Computed values

orthorhombic Mo5CoPd3Pt (space group No. 25) by HSE06 → net magnetic moment 0.1 μB/atom
LuCrO4 (space group I41/amd), spins ferromagnetic by GGA-PBEsol → net magnetic moment 0.2 μB/atom
Ba2Cu2Cr2TeS5 (space group Pm) by PBEsol+SOC → net magnetic moment 0.5 μB/atom
VCdBr4 (space group C2/m), spins parallel by HSE06+D3(BJ) → net magnetic moment 0.5 μB/atom
MgVI4 (space group C2/m), spins 120° spiral by rev-vdW-DF2 → net magnetic moment 0.0 μB/atom
RbCrSe2 (space group R-3m), spins up-down-up-down by r²SCAN → net magnetic moment 0.0 μB/atom
MnCoAl2 (space group P4/mmm) by GGA-PBEsol → net magnetic moment 0.4 μB/atom
trigonal praseodymium oxytelluride (space group No. 164) by HSEsol → net magnetic moment 0.8 μB/atom
hexagonal YCo (space group No. 194), on the lattice of YRu by HSE06 → net magnetic moment 0.3 μB/atom; vs lab value: YCo (amorphous): saturation moment per atom = 0.3 μB (film, 4.2 K)
hexagonal FeAl5 (space group No. 189), spins alternating (10-11) planes by GGA-PBEsol → net magnetic moment 0.0 μB/atom
GdCuF6 (space group R-3m), on the lattice of LaCuF6 by HSE06 → net magnetic moment 1.1 μB/atom
monoclinic Co3Ni7 (space group No. 12) by OFR2 → net magnetic moment 1.0 μB/atom
W2MoCrN4 (space group P-6) by BEEF-vdW → net magnetic moment 0.1 μB/atom
tetragonal Hf2Ir2Co2InAl (space group No. 115) by GGA-PBEsol → net magnetic moment 0.2 μB/atom
tetragonal Fe3Pt12Cu (space group No. 123) by GGA-PBEsol (remark: not the ground state) → net magnetic moment 0.8 μB/atom
NpAs (space group Fm-3m) by PBEsol+SOC → net magnetic moment 1.6 μB/atom